At the r²SCAN+rVV10 level, a Nb_Cd center in hexagonal cadmium selenide (remark: the spin is unsure) shows a unpaired electrons (charge +3) of 0.0, a unpaired electrons (charge +2) of 1, a unpaired electrons (charge +1) of 2, a local moment on the Nb atom (charge +2, in its PAW sphere) of 0.74 μB and a local moment on the Nb atom (charge +1, in its PAW sphere) of 1.43 μB.
At the r2SCAN level, interstitial Au in Dy2O3 in Ia-3 (remark: the spin is unsure; a lower state may be missing; 4f moments left out) shows a unpaired electrons (charge +4) of 1, a unpaired electrons (charge +3) of 0.0, a unpaired electrons (charge +1) of 0.0, a unpaired electrons (charge -1) of 0.0 and a local moment on the Au atom (charge +4, in its PAW sphere) of 0.25 μB.
According to r2SCAN, Rh on Zr's site in HfZrO4 in Cmmm (remark: the spin is unsure) has a unpaired electrons (charge -5) of 0.0, a local moment on the Rh atom (charge +2, in its PAW sphere) of 1.46 μB, a local moment on the Rh atom (charge +1, in its PAW sphere) of 1.16 μB, a local moment on the Rh atom (charge 0, in its PAW sphere) of 0.68 μB, a local moment on the Rh atom (charge -2, in its PAW sphere) of 0.83 μB and a local moment on the Rh atom (charge -3, in its PAW sphere) of 1.69 μB.
At the r2SCAN level, Co on Pb's site in PbZrO3 in Pbam (on the 4g site with 4 O neighbours at a mean 2.50 Å) shows a unpaired electrons (charge +4) of 3, a unpaired electrons (charge +3) of 2, a unpaired electrons (charge +1) of 2, a unpaired electrons (charge 0) of 1, a unpaired electrons (charge -1) of 2 and a unpaired electrons (charge -2) of 1.
At the r2SCAN level, a Mo_Mg center in ZnMgO2 in Pmc21 (an ordered alloy) (remark: the spin is unsure) shows a unpaired electrons (charge +4) of 0.0, a unpaired electrons (charge +3) of 1, a unpaired electrons (charge +2) of 2, a local moment on the Mo atom (charge +3, in its PAW sphere) of 0.81 μB and a local moment on the Mo atom (charge +2, in its PAW sphere) of 1.65 μB.
According to r²SCAN+rVV10, a Cr_Mo center in α-molybdenum ditelluride has a unpaired electrons (charge -1) of 1.
According to r2SCAN, a P_i center in rhombohedral barium titanate (remark: a lower state may be missing) has a unpaired electrons (charge +5) of 0.0, a unpaired electrons (charge +3) of 0.0 and a unpaired electrons (charge +2) of 1.
According to r2SCAN, interstitial C in Ga7AlAs8 in F-43m (an ordered alloy) (remark: the spin is unsure; a lower state may be missing) has a unpaired electrons (charge +1) of 1, a unpaired electrons (charge 0) of 2, a unpaired electrons (charge -1) of 1, a local moment on the C atom (charge +1, in its PAW sphere) of 0.37 μB, a local moment on the C atom (charge 0, in its PAW sphere) of 0.43 μB and a local moment on the C atom (charge -1, in its PAW sphere) of 0.37 μB.
According to r2SCAN, a Co_i center in ordered inverse spinel zinc orthostannate in P4122 (remark: a lower state may be missing) has a unpaired electrons (charge +1) of 2 and a local moment on the Co atom (charge +1, in its PAW sphere) of 2.01 μB.
According to r2SCAN, a N_i center in luzonite AlGa3As4 in P-43m (an ordered alloy) (remark: the spin is unsure; a lower state may be missing) has a unpaired electrons (charge 0) of 1, a unpaired electrons (charge -1) of 0.0 and a local moment on the N atom (charge 0, in its PAW sphere) of 0.06 μB.
According to r2SCAN, a K_i center in Al3YN4 in Cm (an ordered alloy) (remark: a lower state may be missing) has a unpaired electrons (charge +1) of 0.0 and a unpaired electrons (charge 0) of 1.
According to r2SCAN, a La_Ge center in rutile germanium dioxide in P42/mnm has a unpaired electrons (charge 0) of 1, a unpaired electrons (charge -1) of 0.0 and a local moment on the La atom (charge 0, in its PAW sphere) of 0.08 μB.